First-principles data

shorted capacitor of polar (Pca21) Hf0.5Zr0.5O2 (001) on Ti-ended TiN(111) and under Nb-ended NbN(111), 8 cation planes thick, ordered alloy, rock-salt TiN and rock-salt NbN strained to fit the film, abrupt single-domain model, polarization counted from cubic fluorite, polarized toward the top interface, at the interface that the polarization points away from
functional: r²SCAN+rVV10
remark: not checked against measurements; an electrode reconstructed
areal density of contacts from the film's O to the electrode's Ti: 22.7 per nm²
shortest length of contacts from the film's O to the electrode's Ti: 2.07 Å
mean length of contacts from the film's O to the electrode's Ti: 2.16 Å
areal density of contacts from the film's Zr to the electrode's Ti: 13.9 per nm²
shortest length of contacts from the film's Zr to the electrode's Ti: 2.90 Å
mean length of contacts from the film's Zr to the electrode's Ti: 3.46 Å

TiN/o-ZrO₂/TiN stack in short circuit ((001)-oriented Pca2_1 film, Ti-terminated (111) electrodes), 8 cation planes thick, rock-salt TiN strained to fit the film, abrupt single-domain model, polarization counted from cubic fluorite, with 1/2 O removed and 1/2 N added for each outermost cation at its top interface, polarized toward the top interface, at the interface that the polarization points away from
functional: r²SCAN+rVV10
remark: not checked against measurements
areal density of contacts from the film's O to the electrode's Ti: 22.5 per nm²
shortest length of contacts from the film's O to the electrode's Ti: 2.08 Å
mean length of contacts from the film's O to the electrode's Ti: 2.15 Å
areal density of contacts from the film's Zr to the electrode's Ti: 26.3 per nm²
shortest length of contacts from the film's Zr to the electrode's Ti: 2.89 Å
mean length of contacts from the film's Zr to the electrode's Ti: 3.45 Å